DFT results

Task: estimate the DFT (LDA) result for Fe3 N2 [R-3c] (spin-parallel state).
Answer: density of states within about 0.2 eV of the Fermi energy 1.082 states/eV per atom, spin polarization around the Fermi energy -23.25 % and maximum local spin moment 0.215 μ_B

Q: What does mBEEF give for Co1 In1 Sc3 [P6_3/mmc]?
A: The density of states within about 0.2 eV of the Fermi energy is 0.894 states/eV per atom.

Q: What does SCAN+rVV10 give for Fe1 Ir1 Nb1 Ni1 [Pmmm] (under biaxial strain of -4.5% in the (001) plane)?
A: The density of states within about 0.2 eV of the Fermi energy is 0.457 states/eV per atom, the Fermi-surface average of vF is 4.588 10⁵ m/s, the spin polarization around the Fermi energy is -46.50 % and the maximum local spin moment is 1.945 μ_B.

Task: estimate the HSE06+D3(BJ) result for NiS2 (nickel disulphide) [P6_3mc] (uniaxial strain ε = -2.4% along [11-20]).
Answer: density of states within about 0.2 eV of the Fermi energy 0.188 states/eV per atom

Q: What does DFT (r2SCAN) give for Ge1 Pb1 Te6 [P4/mmm] (under biaxial strain of +0.8% in the (110) plane)?
A: The density of states within about 0.2 eV of the Fermi energy is 0.385 states/eV per atom and the mean in-plane normal stress in the tension-positive convention is 0.325 GPa.

Q: What does WC give for Mn2 Pd1 Ta3 [P4/mmm]?
A: The density of states within about 0.2 eV of the Fermi energy is 0.486 states/eV per atom.

Task: estimate the rSCAN result for Cu1 In1 Mg5 [P4/mmm].
Answer: density of states within about 0.2 eV of the Fermi energy 0.300 states/eV per atom

Q: What does PBEsol+SOC give for Eu1 In2 Ni2 [C2/m]?
A: The density of states within about 0.2 eV of the Fermi energy is 1.376 states/eV per atom, the maximum local spin moment is 6.448 μ_B and the magnitude of the largest atomic orbital magnetic moment is 0.467 μ_B.

Task: estimate the DFT-PBEsol result for Cs2AgSnBr5Cl [I4mm].
Answer: density of states within about 0.2 eV of the Fermi energy 0.119 states/eV per atom, Hill-averaged shear modulus GH 11.68 GPa, VRH Young's modulus 30.93 GPa, C11 42.83 GPa, C12 25.89 GPa and C13 18.84 GPa

Task: estimate the SCAN result for TaSiAs [P3112] (remark: doubtful: the average over energy may be far from the value at the Fermi level itself, and can even change the other way).
Answer: density of states within about 0.2 eV of the Fermi energy 0.430 states/eV per atom

Q: What does DFT-PBEsol give for Fe1 Mn6 Pt2 [C2/m] (cell parameters taken from FePt2Ni6) (remark: doubtful)?
A: The density of states within about 0.2 eV of the Fermi energy is 1.088 states/eV per atom, the spin polarization around the Fermi energy is -12.12 % and the maximum local spin moment is 1.631 μ_B.

Q: What does vdW-DF-cx give for D019 Ti3Sn [P6_3/mmc]?
A: The density of states within about 0.2 eV of the Fermi energy is 1.100 states/eV per atom.

Q: What does SCAN give for Ir1 Mo1 Ta1 V1 [F-43m]?
A: The density of states within about 0.2 eV of the Fermi energy is 0.829 states/eV per atom and the Fermi-surface average of vF is 3.303 10⁵ m/s.

Q: What does DFT (LDA) give for As3 Mn1 Ni4 Y2 [P-4m2]?
A: The density of states within about 0.2 eV of the Fermi energy is 0.659 states/eV per atom, the spin polarization around the Fermi energy is 1.99 % and the maximum local spin moment is 2.919 μ_B.

Task: estimate the DFT-PBEsol result for B2 Hf3 N1 [P-3m1].
Answer: density of states within about 0.2 eV of the Fermi energy 0.246 states/eV per atom

Task: estimate the OFR2 result for Ga5 Ni2 Rh1 Ru2 [R-3m] (uniaxial strain ε = +1% along [0001]).
Answer: density of states within about 0.2 eV of the Fermi energy 0.415 states/eV per atom, energy relative to the unstrained structure 0.484 meV/atom and uniaxial stress (+ tensile, − compressive) 2.106 GPa

Q: What does DFT (LDA) give for Pt1 Ru1 W2 [P4/mmm] (remark: doubtful)?
A: The density of states within about 0.2 eV of the Fermi energy is 0.471 states/eV per atom.

Q: What does r²SCAN+SOC give for In3 Se1 [Imm2]?
A: The density of states within about 0.2 eV of the Fermi energy is 0.313 states/eV per atom and the Fermi-surface average of vF is 9.152 10⁵ m/s.

Q: What does PBEsol+SOC give for La2NiCuSi4 [Amm2]?
A: The density of states within about 0.2 eV of the Fermi energy is 0.298 states/eV per atom.

Q: What does DFT-PBEsol give for Ga1 Ni3 [I4/mmm] (uniaxial strain ε = -1.5% along [110]) (remark: doubtful: the average over energy may be far from the value at the Fermi level itself, and can even change the other way)?
A: The density of states within about 0.2 eV of the Fermi energy is 1.311 states/eV per atom.

Q: What does DFT (r2SCAN) give for FeCo2Ga [Fm-3m]?
A: The density of states within about 0.2 eV of the Fermi energy is 0.385 states/eV per atom, the Fermi-surface average of vF is 5.007 10⁵ m/s, the spin polarization around the Fermi energy is -4.61 % and the maximum local spin moment is 2.914 μ_B.

Q: What does DFT (r2SCAN) give for Ca1 Co2 Sn2 [I4/mmm]?
A: The density of states within about 0.2 eV of the Fermi energy is 0.477 states/eV per atom, the Hill-averaged shear modulus GH is 40.45 GPa, the VRH Young's modulus is 104.9 GPa, the C11 is 139.3 GPa, the C12 is 56.06 GPa and the C13 is 61.67 GPa.

Q: What does hybrid DFT (HSE06) give for In5 Pd1 [P4/mmm] (uniaxial strain ε = -0.75% along [110])?
A: The density of states within about 0.2 eV of the Fermi energy is 0.348 states/eV per atom.

Q: What does DFT (LDA) give for Mn1 Pb1 Sc1 [P4/nmm]?
A: The density of states within about 0.2 eV of the Fermi energy is 0.711 states/eV per atom, the spin polarization around the Fermi energy is -30.04 %, the Hill-averaged shear modulus GH is 35.33 GPa, the VRH Young's modulus is 94.46 GPa, the C11 is 134.0 GPa and the C12 is 89.91 GPa.